DFT results

Pt$_3$Al [P-6m2, hexagonal]
functional: r2SCAN-L
density of states within about 0.2 eV of the Fermi level: 0.462 states/eV per atom